Simulation summary

compound, system, method, remark, result
amorphous InGaZnO4, "O atom (bonded to 2 In and 1 Zn at 1.89 to 2.12 Å), defect-free, quenched sample 6", r2SCAN, such values missed their lab check; a learned potential made the glass, ¹⁷O C_Q -4.02 MHz; quadrupolar asymmetry 0.85
amorphous InGaZnO_x (In/Ga/Zn molar ratio 4/1/1), "O atom (bonded to 3 In and 1 Zn; 2.93 Å from the defect) at interstitial H (charge -1; as H on metal; nearest metals In at 1.8 Å, In at 1.9 Å, Zn at 3.1 Å, In at 3.3 Å and Ga at 3.3 Å)", HSE06 on r2SCAN geometries, such values missed their lab check; a learned potential made the glass; usually not the lowest form at this charge, ¹⁷O C_Q 3.41 MHz